| formula | space group | case | functional | remark | result |
|---|---|---|---|---|---|
| ordered Hf<sub>1.5</sub>Ti<sub>0.5</sub>Pt<sub>3</sub>Ni<sub>3</sub> | Fmm2, No. 42 | - | PBEsol | - | formation energy -0.8 eV per atom |
| Ta5Rh4Pt | P4/mmm | (110) surface, 8.0 Å film | PBEsol | - | surface energy 2.9 J/m² |
| stannite Cu2ZnGeS4 | I-42m | Cr substituting for Cu, 1 in 10 | HSE06 | - | calculated gap between filled and empty levels 0.924 eV; net spin moment of the cell 5 μB; largest spin moment on one atom 3.884 μB |
| La<sub>4</sub>AgZn<sub>2</sub>Al intermetallic | R-3m, No. 166 | Sn atom occupying an Al lattice site, 1 in 4 | r2SCAN | - | lattice constant a 5.368 Å; lattice constant c 26.34 Å; mean distance from the doped site to its 8 nearest neighbours 3.342 Å; change in volume per atom 0.909 % |
| titanium tin nitride Ti<sub>3</sub>SnN | Cmcm, No. 63 | Fe atom occupying a Ti lattice site (15-fold site), 1 in 18 | HISS | doubtful: the cells may be in different spin or electronic states, so their differences needn't come from the stated change | density of states within about 0.4 eV of the Fermi level 0.270 states/eV per atom |
| ordered TiIrCoGa<sub>0.5</sub>Al<sub>0.5</sub> | P-4m2, No. 115 | neutral Co-on-Ti antisite defect (site 1 of 2), 32-atom cell | PBEsol | - | mean outward shift of the defect site's first shell of neighbours -0.026 Å; largest shift of a host atom 0.035 Å |
| delafossite AgInO2 | R-3m | Cr substituting for Ag, 25% Cr | PBEsol | doubtful: the moment doesn't fit the electron count, so bands are partly filled on this k-mesh | net spin moment of the cell 4.76 μB; largest spin moment on one atom 3.273 μB |
| Sr2Sc2O5 | C2/m | (010) surface, 8.2 Å film | PBEsol | - | ionization potential 4.3 eV |
| Ir<sub>3</sub>Se<sub>2</sub>Te<sub>4</sub> | C2/m, No. 12 | - | N12 | - | density of states within about 0.2 eV of the Fermi level 0.195 states/eV per atom |
| ordered Cd<sub>0.5</sub>Hg<sub>0.5</sub>S<sub>0.25</sub>Se<sub>0.75</sub> | P3m1, No. 156 | neutral vacancy on the Se sublattice (site 2 of 3), 32-atom cell, from the pure elements | PBEsol | - | formation energy 1.9 eV |
| ScAu4 | I4/m | - | OFR2 | - | density of states within about 0.2 eV of the Fermi level 0.286 states/eV per atom |
| YPt<sub>9</sub>Ga<sub>2</sub> intermetallic | P4/mmm, No. 123 | neutral H interstitial defect, 24-atom cell | PBEsol | - | density of states within about 0.4 eV of the Fermi level 0.503 states/eV per atom |
| ordered Hf<sub>2</sub>Sn<sub>0.5</sub>Ge<sub>0.5</sub> | P4/mcc, No. 124 | neutral vacancy on the Hf sublattice, 24-atom cell, from the pure elements | r2SCAN | - | formation energy 3.8 eV |
| hafnium nickel antimonide HfNi<sub>6</sub>Sb | P4/mmm, No. 123 | neutral vacancy on the Sb sublattice, 32-atom cell, from the pure elements | PBEsol | - | formation energy 2.6 eV |
| ordered CuIn<sub>0.5</sub>Al<sub>0.5</sub>O<sub>2</sub> | Pmma, No. 51 | neutral vacancy on the Al sublattice, 32-atom cell, from the pure elements | mBEEF | doubtful: it includes the strain energy of another functional's geometry | formation energy 9.7 eV |
| Ba<sub>3</sub>LaAu<sub>4</sub> intermetallic | P4/mmm, No. 123 | neutral Au-on-La antisite defect, 32-atom cell | vdW-DF | - | density of states within about 0.4 eV of the Fermi level 0.736 states/eV per atom |
| Co4Pd | R-3m | (11-20) surface, 8.9 Å film | HSE06 | - | work function 4.3 eV |
| hafnium platinum germanide HfPtGe | Pnma, No. 62 | Si atom occupying a Ge lattice site, 1 in 8 | HSE06 | - | calculated gap between filled and empty levels 0.000 eV |
| hafnium silicide Hf<sub>5</sub>Si<sub>4</sub> | P-31m, No. 162 | neutral vacancy on the Si sublattice (8-fold site), 54-atom cell | r2SCAN | - | mean outward shift of the defect site's first shell of neighbours -0.036 Å; largest shift of a host atom 0.077 Å |
| radium calcium arsenide RaCa<sub>2</sub>As<sub>2</sub> | P-3m1, No. 164 | - | PET-MAD-S 1.6 (machine-learned potential) | - | elastic constant C44 24.84 GPa; Poisson's ratio (Hill average) 0.268; longitudinal speed of sound in a polycrystal 3.933 km/s; transverse speed of sound in a polycrystal 2.216 km/s; elastic Debye temperature 225.5 K |
| Hf<sub>3</sub>Zr<sub>4</sub>CN<sub>6</sub> | P1, No. 1 | - | HSE12s+SOC | - | density of states within about 0.4 eV of the Fermi level 0.254 states/eV per atom |
| La2YPt2 | P4/mbm | neutral Y-on-Pt antisite, 30-atom cell, from the pure elements | r²SCAN+SOC | doubtful: it includes the strain energy of another functional's geometry | formation energy 3.9 eV |
| Sc3S2 | R-3m | (11-20) surface, 5.3 Å film | HISS | doubtful: it includes the strain energy of another functional's geometry | surface energy 1.2 J/m² |
| niobium nitride | P-62m, No. 189 | Ti atom occupying a Nb lattice site (3-fold site), 1 in 18 | HSE12s+SOC | - | density of states within about 0.4 eV of the Fermi level 0.081 states/eV per atom |
| Ni2AuGa | Pmma | (001) surface, 12.3 Å film | HSE06 | - | density of states within about 0.2 eV of the Fermi level 0.359 states/eV per atom |
| FePtPd<sub>2</sub>Ni<sub>12</sub> intermetallic | Pmm2, No. 25 | neutral Pt-on-Ni antisite defect (site 4 of 8), 32-atom cell | r2SCAN | - | density of states within about 0.4 eV of the Fermi level 1.112 states/eV per atom; spin polarisation near the Fermi level -73.30 %; largest spin moment on one atom 3.234 μB |
| Cu9Al2Ge | P4/mmm | Sb substituting for Ge, 1 in 4 | r2SCAN | - | lattice constant a 3.660 Å; lattice constant c 11.04 Å; mean distance from the doped site to its 12 nearest neighbours 2.665 Å; change in volume per atom 1.394 % |
| platinum germanide Pt<sub>8</sub>Ge | I4/mmm, No. 139 | (100) surface plane, 4.1 Å film | r²SCAN+SOC | - | calculated band gap 0.0 eV |
| platinum niobium selenide PtNb<sub>2</sub>Se<sub>6</sub> | C2/m, No. 12 | neutral vacancy on the Se sublattice (site 1 of 3), 27-atom cell | PBEsol | - | density of states within about 0.4 eV of the Fermi level 0.334 states/eV per atom |
| wurtzite-stannite ZnAg₂GeS₄(010) slab | - | 13.9 Å film | PET-OMAD-S (machine-learned potential) | - | surface energy 0.2 J/m² |
| Mg<sub>3</sub>Zr<sub>2</sub>Ga<sub>3</sub> intermetallic | Pmmm, No. 47 | Li atom occupying a Mg lattice site (site 1 of 3), 1 in 12 | r2SCAN | - | substitution energy 0.0 eV |
| tantalum telluride Ta<sub>2</sub>Te<sub>3</sub> | - | neutral vacancy on the Te sublattice (site 3 of 3) in a sheet, 30-atom cell, Ta-rich | MACE-MPA-0 (machine-learned potential) | - | formation energy 1.9 eV |